DFT results

Within r2SCAN, the Ca–O complex (Ca_Al–O_N) in AlN (charge state 0) is found to have a 2-atom average of the N net atomic charge (Bader) at 3.5 Å from the defect center of -2.40 e, a 2-atom average of the N net atomic charge (Bader) at 3.8 Å from the defect center of -2.40 e and a Bader atomic charge at a single Al site (distance to defect centre: 4.2 Å) of 2.40 e.
Within r2SCAN, an O atom (bonded to 1 Ga and 3 Zn; 2.61 Å from the defect) at an O vacancy (charge 0; the missing O was bonded to 1 Ga and 3 Zn; nearest metals Zn at 1.5 Å, Zn at 1.6 Å, Zn at 1.9 Å, Ga at 1.9 Å and Zn at 3.7 Å) in amorphous Ga-Zn oxide (Ga:Zn = 1:1) (remark: such values missed their lab check; a learned potential made the glass; the sign means little, as η is near 1) is found to have an electric quadrupole coupling constant C_Q of the O-17 nucleus of -2.39 MHz and an EFG asymmetry parameter η of 0.98.
Within RPBE ΔSCF on r2SCAN+rVV10 geometries, an N atom (bonded to 2 C and Zr; N-C 1.45 Å, N-Zr 2.11 Å) of intact adsorbed ZrCp(NMe2)3 on p(2×2)-O/Ir(111) (0.25 ML, fcc hollow) (θ = 0.98 nm⁻²) (remark: not checked against measurements; the hole is probably overscreened in this small cell; a charge-transfer final state, so the main line may lie higher) is found to have a core-level N 1s binding-energy shift (relative to N bonded to 2 C and Zr in gaseous ZrCp(NMe2)3, a mean over 3 such atoms, after adding the adsorbate-free surface's work function) of 0.07 eV.
polar orthorhombic Hf₀.₇₅Zr₀.₂₅O₂ with Si substituting for 3.12% of the cations (fully relaxed Hf₂₃Zr₈SiO₆₄ supercell, one special quasi-random structure) was studied in PBEsol, where its mean static k value at fixed strain equals 24.3, its static dielectric tensor component ε11 at fixed strain, with 1 along the long axis a equals 20.8, its κ along b (static, fixed strain) equals 27.2 and its static dielectric constant parallel to the polarization axis c at constant strain equals 24.9.
Within rev-vdW-DF2, the reaction Rh(acac)(cod)* → Rh(cyclo[CH2CH2CHCHCH2CHCHCH])(acac)* + H* on Rh(211) precovered with 11.2 B per nm² (1.78 nm² cell, acac: acetylacetonate, cod: 1,5-cyclooctadiene) (remark: this method missed its lab check on clean surfaces' barriers; the barrier may be far too high, as the path may not begin at the reactant's lowest pose; the clean surface was searched harder than the layer; it binds differently on the clean surface) is found to have a change in apparent activation energy relative to the clean surface, both measured from the gas phase of 0.98 eV.
Within r2SCAN ΔSCF, the C–C complex (C_B–C_B) in BN (F4̄3m) (charge 0, atom: N with 2 C at 1.47 Å and 2 B at 1.59 Å, 1.5 Å from the defect) (remark: such values missed their lab check) is found to have a N 1s binding energy shift with respect to the pristine bulk of 1.73 eV, an initial-state N 1s binding-energy shift with respect to the pristine crystal of 2.15 eV and a ΔEB(N 1s) due to final-state effects (vs. the pristine host) of -0.42 eV.
2H-stacked WS₂ (P63/mmc) in which silicon substitutes for 2.08% of the sulfur atoms (impurity density 7.7×10²⁰ cm⁻³) (layered crystal in bulk form, neutral dopant superlattice, r2SCAN+rVV10 cell parameters of the undoped host, SOC excluded) was studied in r2SCAN on r2SCAN+rVV10 geometries (remark: not checked against measurements; one dopant per cell can't show mixed charge states), where its number of free charge carriers in the host bands per impurity atom equals 0.00.
A C atom (in C7H9O3Ru; bonded to 2 H and 2 C) of the adsorbed product of the step O-Ru(EtCp)* + O3 → O-Ru(EtCpO3)* (earlier: Ru(EtCp)(dmpd) binds at O-H and loses dmpd as Hdmpd; dmpd = 2,4-dimethylpentadienyl) on α-cristobalite SiO₂(101) with 4.9 Q³ silanols/nm² (θ = 0.61 nm⁻²) was studied in PBEsol ΔSCF on r2SCAN+rVV10 geometries (remark: its lab check passed, but had no case like this; the product may have lower forms), where its C 1s BE (vs. E_vac of the adsorbate-free surface, one-point calibration to experiment) equals 290.35 eV.
Within transition-state theory on HSE06-D3(BJ)//r2SCAN+rVV10, the etch step (*Si)SiCl3 + Cl(g) → *Si• + SiCl4(g) (Cl• breaking the last Si-Si back bond; once the site has reacted with 2 HCl) on Si(100)-(2×1), with one H on each dimer atom (1.18 nm² cell) (remark: this method missed its lab check on barriers; a barrierless path may exist; its electronic state is in doubt; semilocal DFT tends to lower or remove radicals' barriers; the path was followed in a higher electronic state) is found to have a log10 k (k in s⁻¹) at 25 °C, starting from the adsorbed state of 4.2 and a log10 k (k in s⁻¹) at 250 °C, starting from the adsorbed state of 7.6.
ferroelectric orthorhombic ZrO₂ (space group Pca21) with 3.12% of the anion sites occupied by N and 3.12% by F (stress-free Zr₃₂O₆₀N₂F₂ supercell, lowest-barrier unconstrained polarization reversal pathway found in 32 f.u.) was studied in r2SCAN+rVV10, where its volume per cation site (TS) equals 34.05 Å³ and its calculated band gap (at the transition state) equals 4.18 eV.
Within r2SCAN+rVV10, the reaction Si-CH3 + H2S → Si-SH + CH4 of one molecule with one Si-CH3 bond in amorphous SiC:H with a hydrogen content of 42 at.% (simulation cell Si₄₀C₄₄H₆₀) (at one 1.89 Å bond picked for a low product, with the attacked Si bonded to 4 C, and the leaving C to 3 H and 1 Si at angles of 104°, 109° and 122° to the bond, with the molecule beside it, before it reacts) (remark: the glass is a bond-switching model) is found to have a Bader charge on the attacked Si atom of 2.78 e, a Bader charge q(C) of the leaving atom of -0.72 e, a Bader charge of the sulfur from the molecule of 0.04 e and a q_Bader(transferred H) of -0.02 e.
A Zn atom (bonded to 4 O; 3.31 Å from the defect) at an O vacancy with one H 2.9 Å away (charge -1; as H on metal; the missing O was bonded to 1 In and 3 Zn; the metals nearest to the vacant site are Zn at 1.5 Å, Zn at 1.6 Å, Zn at 1.9 Å, In at 2.7 Å and In at 2.9 Å) in non-crystalline In-Zn oxide of metal composition In:Zn = 1:2 was studied in r2SCAN (remark: such values missed their lab check; a learned potential made the glass; metals trap two of the electrons, and in HSE06 such forms are almost never as stable as charge +1), where its C_Q(⁶⁷Zn) equals 22.0 MHz and its EFG asymmetry parameter η equals 0.27.
Within DD-r2SCAN, the Sr–Sr complex (Sr_La–Sr_La) in rhombohedral AlLaO₃ (R3̄c) (lowest-energy configuration for each charge state) (remark: rough, as the host's stress is far from linear; the pair may not be bound; depends on the cell's size; not checked against measurements) is found to have a d(ET − EV)/dp, 0/-2 level of -14 meV/GPa and a pressure coefficient of EC − ε(0/-2) of 5 meV/GPa.
Within r2SCAN, LiF (Fm3̄m) (tensile loading in the [110] direction, uniaxial stress state) (remark: on a k-mesh that may miss the band edges; past the first instability in r2SCAN) is found to have a calculated bandgap under a tensile strain of 15% of 8.98 eV, a calculated bandgap under a tensile strain of 17.5% of 8.78 eV, a calculated bandgap under a tensile strain of 20% of 8.59 eV, a calculated bandgap under a tensile strain of 22.5% of 8.41 eV, a calculated bandgap under a tensile strain of 25% of 8.24 eV and a calculated bandgap under a tensile strain of 27.5% of 8.07 eV.
The ligand transfer F* + SiCl3(CH3) → Cl* + SiFCl2(CH3), which hands Cl to a top Ga atom (originally bonded to 5 F) on GaF₃(011̄2), fivefold site (2.01 nm² supercell) was studied in r2SCAN+rVV10, where its ZPE correction to the activation energy from the adsorbed state equals 0.00 eV, its change in zero-point energy from the separated reactants to the transition state equals 0.02 eV and its zero-point energy contribution to the adsorption energy prior to reaction equals 0.03 eV.
Within rev-vdW-DF2, the CH₃ adsorbate on Ru(101̄5) precovered with ethylcyclopentadienyl at an areal density of 1.8 nm⁻² (supercell area of 1.69 nm²) is found to have a minimum bond length from adsorbed-species carbon to surface ruthenium of 2.16 Å, a minimum bond length from adsorbed-species hydrogen to surface ruthenium of 2.00 Å and a maximum C-H bond length within the adsorbate of 1.15 Å.